First-principles data

hybrid DFT (HSE06) predicts that Y2ScInN (space group P4/mmm) (remark: doubtful: it includes the strain energy of another functional's geometry) has a Sc<sub>3</sub>InN–Y<sub>3</sub>InN mixing energy (Pm-3m endmembers as reference) of 22.71 meV/atom.